Computed values

compound; symmetry; system; theory; remark; result
bare Si0.5Ge0.5(100), with buckled dimers (p(2×2)); -; "surface Ge atom (bonded to Si and 2 Ge, and to Si of the adsorbate; 0.4 Å below the adsorbate-free surface's top heavy atom) beside intact adsorbed Si2Cl6, coverage 0.82 per nm²"; PBEsol ΔSCF on r²SCAN+rVV10 geometries; "its lab check passed, but had no case like this; one random arrangement of the alloy; a 3p hole stands in for the 3d one; at best metastable, as a reacted form is lower"; "Ge 3d5/2 binding energy (referenced to the vacuum level of the adsorbate-free surface, calibrated to one measured line) 33.99 eV; Ge 3d5/2 chemical shift referenced to the substrate's own Ge 3d5/2 line 0.07 eV"
monoclinic HfO2; P21/c; S on O's site next to Ta on Hf's site, charge 0, spin 1/2, on the O site with 3 Hf at a mean 2.08 Å, about C1 symmetry, nucleus: S with 1 Ta at 2.32 Å, 2 Hf at 2.38 to 2.53 Å and 1 O at 2.66 Å, part of the defect, 2.32 Å from the atom with the most spin; DD-PBE0 on HSE06 geometries; the sign means little, as η is near 1; ³³S nuclear quadrupole coupling constant -6.70 MHz
single Nb adatom on the Pt(111) surface; -; -; transition-state theory on RPBE with r²SCAN+rVV10's prefactor; the same calculation in r2SCAN+rVV10 missed its lab check on barriers; "single-path hopping rate in the most favorable direction at 25 °C 2.9e+08 s⁻¹; single-path hopping rate in the most favorable direction at 100 °C 2e+09 s⁻¹; single-path hopping rate in the most favorable direction at 250 °C 1.8e+10 s⁻¹; single-path hopping rate in the most favorable direction at 400 °C 6e+10 s⁻¹"
wurtzite AlN(0001) sandwiched between short-circuited Ru(0001) electrodes; -; 8 cation planes thick, hcp Ru strained to fit the film, abrupt single-domain model, with 1/3 N added for each outermost cation at its top interface, polarized away from the top interface; TASK on r²SCAN+rVV10 geometries; "not checked against measurements; sensitive to the k-mesh in the reference capacitor"; change in conduction band offset at the top electrode relative to the stoichiometric interface -0.59 eV
gas-phase reaction Sc(N(CH3)2)3 + NH2 → Sc(CH3NCH2)(N(CH3)2)2 + NH3; -; -; ωB97M-V//ωB97X-D3(BJ); -; "Eckart tunnelling correction κ for the highest-energy TS at 100 °C 1; Eckart tunnelling correction κ for the highest-energy TS at 200 °C 1; Eckart tunnelling correction κ for the highest-energy TS at 300 °C 1; Eckart tunnelling correction κ for the highest-energy TS at 400 °C 1"
gaseous [ZnBr2]2; -; name: zinc dibromide dimer; r²SCAN-D4//ωB97X-D3(BJ); "not checked against measurements; this method's vertical and adiabatic electronic energies are in an impossible order, so at least one is poor"; first adiabatic ionization energy 9.92 eV
AlN (0001) face with adsorbed fluorine (F/top-layer Al atomic ratio = 0.75); -; "surface Al atom (bonded to F and 3 N; 1.7 Å below the adsorbate-free surface's top heavy atom) beside intact adsorbed GaMe3, at a coverage of 1.00/nm²"; r²SCAN on r²SCAN+rVV10 geometries; "the slab has an unscreened polarization field; at best metastable, as a reacted form is lower; a bond of the surface opens"; "net Bader charge of the aluminum atom in the ground state 2.43 e; final-state partial charge on Al from Bader analysis, including the charge of the core hole 2.79 e"
bare monoclinic ZrO2(-111); -; Zr atom (bonded to 4 N, and to 2 O of the surface) of intact adsorbed Zr(NMe2)4, coverage 0.75 per nm²; HSE06 ΔSCF on r²SCAN+rVV10 geometries; "its lab check passed, but had no case like this; at best metastable, as a reacted form is lower; less sure for a transition metal in a compound"; Zr 3d5/2 chemical shift referenced to the substrate's own Zr 3d5/2 line -1.14 eV
amorphous InGaZnO4 with 6.9 OH per nm²; -; band of the O-H stretch of OH bonded to Ga and Ti (one mode per cell) at the reacting site after the step O-H* + TiCl4 → O-TiCl3* + HCl, 1.2 nm² cell; rev-vdW-DF2; "such values missed their lab check in r2SCAN+rVV10; one small patch, and a learned potential made the glass; the product may have lower forms"; harmonic wavenumber 3565 cm^-1
bixbyite Y2O3; -; (H_i + H_i) complex, charge 0, C1 symmetry, local vibrational mode: the 3rd highest of 6; r²SCAN; the structure may be metastable in r2SCAN; "harmonic isotopic wavenumber shift for H → D substitution at both H sites of the defect -322.1 cm^-1; harmonic frequency ratio r = ω(H,H)/ω(D,D) for the doubly deuterated defect 1.394"
interstitial H near the interface of HfO2 on Si(001); -; 0.5 Å into the Si from interface 2, the lower (001) face of Si against HfO2, bonded to 1 O at charge +1, bonded to 2 Hf at charge -1; HISS; "one site in one model; its depth differs with its charge; the same calculation in HSE06 missed its lab check"; ε(+1/-1) − E_VBM, Si 1.07 eV
Ru(Me-amd)2(CO)2 adsorbed on Al-terminated RuAl(100) precovered with 13.6 H per nm²; -; 1.61 nm² cell, Me-amd: N,N'-dimethylacetamidinate; rev-vdW-DF2; -; "maximum C–C bond distance in the adsorbate 1.51 Å; maximum Ru-C bond length within the adsorbate 1.98 Å; maximum C-O bond length within the adsorbate 1.28 Å"
metal-ferroelectric-metal stack of (001)-oriented Pca2_1 Hf0.5Zr0.5O2 and Si-terminated CoSi2(001) at zero bias; -; 8 cation planes thick, ordered alloy, fluorite-type CoSi2 strained to fit the film, abrupt single-domain model, polarization counted from cubic fluorite, with 1 O added for each outermost cation at its top interface; PBEsol on r²SCAN+rVV10 geometries; "not checked against measurements; the electrode is strained by up to 5.1%; an electrode reconstructed"; "difference in electron barrier height averaged over both contacts (upward minus downward polarisation) -0.13 eV; areal energy difference ΔE/A (polarised up minus polarised down) -0.11 J/m2"
V(N(CH3)2)4 + AlH3 → VH(N(CH3)2)3 + AlH2(N(CH3)2) (gas phase); -; -; r²SCAN-D4//ωB97X-D3(BJ); not checked against measurements; enthalpy change of the reaction at 298 K 2.0 kJ/mol
gaseous B(NH2)(NHtBu)2; -; name: aminobis(tert-butylamino)borane; binary-encounter-Bethe (BEB) theory on G0W0 levels//ωB97X-D3(BJ); not checked against measurements; "total electron-impact ionization cross section Q_ion(10 eV) 0.502 Å²; total electron-impact ionization cross section Q_ion(12 eV) 1.34 Å²; total electron-impact ionization cross section Q_ion(15 eV) 4.51 Å²; total electron-impact ionization cross section Q_ion(20 eV) 12.0 Å²; total electron-impact ionization cross section Q_ion(30 eV) 22.9 Å²; total electron-impact ionization cross section Q_ion(50 eV) 31.8 Å²"
α-cristobalite SiO2 (101) slab, NH2 coverage 4.9 nm⁻²; -; "etch step (*O)SiF3 + HCl(g) → *OH + SiClF3(g) (HCl breaking the last Si-O back bond; once the site has reacted with 2 HF), computational cell spanning 1.63 nm² in the surface plane"; HSE06-D3(BJ)//r²SCAN+rVV10 with a CCSD(T) cluster correction; "not checked against measurements; a better way to the gas may need less; the surface is metastable, as it has a lower form"; desorption energy of the gas-phase product 0.44 eV
3C-SiC; F-43m; W on Si's site, 3C polytype, charge +1, spin 1/2, about D2d symmetry, nucleus: C with 4 Si at 1.87 to 1.89 Å, 4.77 Å from the atom with the most spin, mean of 8 alike; r²SCAN on HSE06 geometries; in a test radical the isotropic part was over 25% off the all-electron value; "isotropic ¹³C hyperfine coupling constant 4.31 MHz; dipolar part of the ¹³C hyperfine interaction, (A∥ − A_iso)/2 0.43 MHz"
Ge dangling bond backed by two Si and one Ge near the interface of SiO2 on relaxed Si0.25Ge0.75(001); -; 0.9 Å into the Si0.25Ge0.75 from interface 1, total charge 0, reaction: Ge-H + H′2 → Ge-H′ + HH′; HSE; "one path at one site in one model; this method missed its lab check"; Ea,fwd 3.02 eV
zircon-type ZrSiO4; -; (N_O + P_Si) complex, charge -1, spin 1/2, about C1 symmetry, nucleus: Zr with 8 O at 2.20 to 2.32 Å, with the most spin; HSE; this charge is never the stable one; "net spin within the atom's Voronoi cell 0.721 electrons; atomic s spin population ρs (PAW sphere) 0.064 electrons; l = 1 component of the spin population in the atom's PAW sphere -0.003 electrons; d-orbital spin population in the atom's PAW sphere 0.574 electrons; f component of the site's PAW-sphere spin magnetisation 0.001 electrons"
dissociation of adsorbed N2H4 into 2 adsorbed NH2 on Mo(110) with 1.7 preadsorbed C6H6 per nm²; -; 1.75 nm² of surface per periodic cell; RPBE//rev-vdW-DF2; -; "ETS − EIS, with the adsorbed reactant as initial state 0.22 eV; reverse barrier referenced to the products adsorbed separately 2.77 eV"
vacant Si site near the boundary between Si4O5N2 and a Si(001) substrate; -; 0.6 Å from interface 2 into the Si, bonds to 2 O and 2 Si; HSE; "one site in one model; includes a wider rearrangement of the stack; the carrier is trapped on other atoms nearby; its rebonding leaves an atom further out short of a bond; this method missed its lab check"; U_eff (q = +1) -0.41 eV
amorphous In-Ga oxide (In:Ga = 2:1); -; In atom (bonded to 7 O at 2.10 to 2.44 Å), defect-free, quenched sample 8; r²SCAN; "such values missed their lab check, which had only other elements; a learned potential made the glass"; "¹¹⁵In NMR quadrupolar coupling parameter C_Q -196 MHz; ηQ 0.89"
Ta2O5 (amorphous, 4.7 surface OH per nm²); -; "C atom (in C5H16NSi, which has no bond to the surface; bonded to 3 H and N; C-N 1.48 Å) of reacted SiMe3(NMe2) (turned into C5H16NSi (with H from the slab, with no bond to the surface)), at a coverage of 0.79/nm²"; r²SCAN ΔSCF on r²SCAN+rVV10 geometries; "its lab check passed, but had no case like this; one small patch, and a learned potential made the glass; the surface is metastable, as it has a lower form; other products may be lower"; C 1s binding energy (referenced to the vacuum level of the adsorbate-free surface, calibrated to one measured line) 291.96 eV
boron at the symmetric [-111] tilt boundary Σ13 (431) of bcc tungsten; -; interstitial segregant, 0.98 atoms/nm² of boundary; PBEsol + Landauer transport; "the same calculation in r2SCAN missed its lab check on pure metals' clean boundaries; the functionals differ widely on the added resistance; may not be converged"; "solute-induced increase in specific grain boundary resistance -0.010 fΩ m²; AR 1.31 fΩ m²; mean electron reflectivity 54.3 %; Landauer conductance per unit cross-sectional area 0.4144 ×10¹⁵ S/m²"